DFT results

[PBEsol] 4H-SiC, C-site O, polytype: 4H, site: C (hexagonal), charge: +2 e: O self-force constant along the softest principal axis = 8.0 eV/Å², intermediate principal value of the onsite force-constant tensor Φii of the oxygen atom = 8.1 eV/Å², on-site force constant of O along the stiffest direction = 8.1 eV/Å²